Simulation summary

According to r2SCAN meta-GGA, the (110) surface of V2MoRu (Fm-3m) (6.4 Å film) has a theoretical Eg of 0.0 eV.